First-principles data

Formula	Symmetry	System	Theory	Remark	Result
a-InGaZnO (In:Ga:Zn = 5:1:3)	-	In atom (neighbours O at 2.12, 2.14, 2.18, 2.19, 2.44 and 2.59 Å; nearest metal Zn at 3.31 Å; 2.68 Å from the defect) at interstitial H (charge +1; as a hydroxyl; nearest metals In at 2.6 Å, In at 2.6 Å, In at 2.7 Å, In at 2.7 Å and In at 2.8 Å)	r2SCAN meta-GGA	such values missed their lab check, which had only other elements; a learned potential made the glass	indium-115 quadrupolar coupling C_Q -190 MHz; asymmetry η_Q of the quadrupole coupling tensor 0.42
the reaction AlH(CH3)2* → AlH(CH3)* + CH3* on Al/Ni-terminated NiAl(110) precovered with 2.4 acac per nm²	-	1.64 nm² cell, acac: acetylacetonate	harmonic transition-state theory on r²SCAN+rVV10//rev-vdW-DF2	the same calculation in rev-vdW-DF2 missed its lab check on clean surfaces' barriers; an adsorbed state may be short-lived	log10(k_f/s⁻¹) at 200 °C 8.9; log10(k_f/s⁻¹) at 300 °C 9.5; log10(k_f/s⁻¹) at 400 °C 9.9
sapphire (alumina)	-	zinc–magnesium complex (Zn_Al–Mg_Al), charge 0, spin 1, about C1 symmetry, nucleus: O with 3 Al at 1.85 to 1.98 Å and 1 Zn at 1.93 Å, 2.89 Å from the atom with the most spin	DD-PBE0 on HSE06 geometries	-	a_iso(¹⁷O) -12.6 MHz; uniaxial hyperfine constant b of the oxygen-17 nucleus (A∥ = a + 2b) -13.5 MHz; nuclear quadrupole coupling constant of ¹⁷O -4.45 MHz; N↑ − N↓ in the atom's Voronoi cell 0.161 electrons
ordered Ga₀.₅Al₀.₅Sb	P4̄m2, No. 115	manganese incorporated on the gallium sublattice (Mn_Ga), chemically ordered alloy	DD-RSH-CAM	spin-orbit coupling matters here, and is left out; may be too deep; less sure for a partly filled d or f shell; this method missed its lab check	(0/-) level relative to the valence band maximum 0.14 eV; (0/-) level's depth below the conduction band minimum 1.02 eV
clean (100) facet of MgO	-	ordered monolayer of the phosphonic acid C4H11O3P (R-PO(OH)2 → RPO3H* + H*, R = butyl, H* on a surface anion)	BEEF-vdW on rev-vdW-DF2 geometries	this kind of calculation missed its lab check; at one density or more, protons moved, so the layer isn't quite the equation's product; at one density or more, the molecules pull a cation off the surface, and may etch it	packing density with the lowest energy per molecule among 3.25, 3.79 and 4.55 4.55 molecules/nm²
the gas-phase dissociative electron attachment e⁻ + InCl2(hfac) → InCl2 + hfac⁻	-	hfac: hexafluoroacetylacetonato	ωB97M-V//ωB97X-D3(BJ)	not checked against measurements	0 K thermochemical threshold energy -0.22 eV
splitting of surface-bound RhCl₂ into surface-bound RhCl and Cl on the Al/Rh-terminated (110) face of RhAl already carrying 4.9 adsorbed iodine atoms per square nanometer	-	surface cell area 1.01 nm²	RPBE//rev-vdW-DF2	this method puts whole depositions too far uphill	energy change of the surface reaction, each species adsorbed on its own -0.44 eV
a-InGaZnO (In:Ga:Zn = 2:1:3)	-	Zn atom (bonded to 4 O; 2.78 Å from the defect) at an O vacancy holding one H (charge +1; as H on metal; the missing O was bonded to 3 In and 1 Zn; nearest metals In at 2.0 Å, Zn at 2.3 Å, In at 2.4 Å, In at 2.5 Å and Zn at 2.8 Å)	LAK on r²SCAN geometries	such values missed their lab check; a learned potential made the glass	⁶⁷Zn quadrupole coupling constant (C_Q) 21.5 MHz
amorphous In-Zn mixed oxide with a molar In-to-Zn ratio of 1:5	-	In atom (bonded to 6 O; 3.86 Å from the defect) at two interstitial H from a split H2 (charge 0; as one H on metal and a hydroxyl; the metals nearest to either H are Zn at 1.7 Å, Zn at 1.7 Å, Zn at 2.3 Å, Zn at 2.4 Å and Zn at 2.6 Å)	LAK on r²SCAN geometries	such values missed their lab check, which had only other elements; a learned potential made the glass	indium-115 quadrupolar coupling C_Q 145 MHz
Ti₅Si₃(0001), Si/Ti-terminated: cyclo[CH(SiH₃)CHCHCHCH]* → cyclo[CH(SiH₂)CHCHCHCH]* + H*	-	-	optB88-vdW//rev-vdW-DF2	not checked against measurements; the program warned about an electronic state	energy change of the surface reaction, each species adsorbed on its own -1.27 eV
monoclinic HfO₂(1̄11) chlorinated to 2.3 terminal and 6.9 bridging Cl per nm²	-	O atom (bonded to C, and to Hf of the surface) of intact adsorbed HCOOH, coverage = 0.76/nm2	r²SCAN ΔSCF on r²SCAN+rVV10 geometries	its lab check passed, but had no case like this	binding energy E_b of the oxygen 1s level with respect to the vacuum level of the surface without adsorbates (calibrated to one measured line) 538.96 eV; O 1s binding energy shift relative to the substrate peak 1.91 eV; initial-state component of the O 1s binding energy shift with respect to the substrate line 0.66 eV; core-hole screening contribution to the O 1s BE shift relative to the substrate signal 1.25 eV
reaction SiH₂I₂* → SiH₂I* + I* on Si-terminated tetragonal MoSi₂(112) precovered with 1.8 C₆H₆ per nm²	-	surface cell area 1.65 nm²	optB88-vdW//rev-vdW-DF2	the same calculation in rev-vdW-DF2 missed its lab check on clean surfaces' barriers	reaction barrier measured from the adsorbed reactant 0.37 eV; apparent activation barrier, referenced to the gas-phase reactant -0.48 eV